Relaxed structures from a DFT study of the reaction AlH3(N(CH3)3)* → AlH3* + N(CH3)3* on Mo(110) precovered with 5.3 I per nm²

They can include metastable forms and reference structures, such as a clean host or a free molecule. Learned potentials proposed many of the starting structures, and made any amorphous part.

A slab (I6Mo64), relaxed in rev-vdW-DF2 with the first 32 atoms held:
70
Lattice="10.9074 0 0 -3.6358 10.2836 0 0 0 27.5" pbc="T T F"
Mo 0 0 6
Mo 2.727 0 6
Mo 5.454 0 6
Mo 8.181 0 6
Mo -0.909 2.571 6
Mo 1.818 2.571 6
Mo 4.545 2.571 6
Mo 7.272 2.571 6
Mo -1.818 5.142 6
Mo 0.909 5.142 6
Mo 3.636 5.142 6
Mo 6.363 5.142 6
Mo -2.727 7.713 6
Mo 0 7.713 6
Mo 2.727 7.713 6
Mo 5.454 7.713 6
Mo 0.909 1.285 8.226
Mo 3.636 1.285 8.226
Mo 6.363 1.285 8.226
Mo 9.089 1.285 8.226
Mo 0 3.856 8.226
Mo 2.727 3.856 8.226
Mo 5.454 3.856 8.226
Mo 8.181 3.856 8.226
Mo -0.909 6.427 8.226
Mo 1.818 6.427 8.226
Mo 4.545 6.427 8.226
Mo 7.272 6.427 8.226
Mo -1.818 8.998 8.226
Mo 0.909 8.998 8.226
Mo 3.636 8.998 8.226
Mo 6.363 8.998 8.226
Mo 4.546 2.585 10.44
Mo 7.266 2.556 10.442
Mo 6.362 5.129 10.439
Mo 3.642 5.157 10.442
Mo -0.002 7.728 10.438
Mo 7.274 10.27 10.438
Mo 2.731 0.005 10.485
Mo 5.457 0.005 10.479
Mo 8.181 0.003 10.458
Mo -0.896 2.582 10.461
Mo 1.817 2.575 10.469
Mo -1.817 5.139 10.468
Mo 0.897 5.131 10.461
Mo 2.728 7.71 10.457
Mo 5.451 7.708 10.48
Mo 8.176 7.708 10.485
Mo 9.117 1.245 12.614
Mo 0.858 1.308 12.589
Mo 6.282 1.354 12.603
Mo 2.76 3.83 12.559
Mo 5.453 3.858 12.611
Mo 8.148 3.883 12.557
Mo -0.857 6.409 12.586
Mo 4.627 6.359 12.603
Mo 1.792 6.469 12.614
Mo 0.929 8.957 12.596
Mo 6.346 9.041 12.594
Mo 3.655 1.258 12.703
Mo -0.001 3.859 12.739
Mo 7.256 6.455 12.708
Mo -1.818 9.001 12.711
Mo 3.635 9 12.718
I 7.627 0.659 14.947
I 1.583 2.784 14.921
I -1.59 4.938 14.918
I 3.281 7.053 14.946
I 7.301 8.201 15.032
I -0.031 9.803 15.031
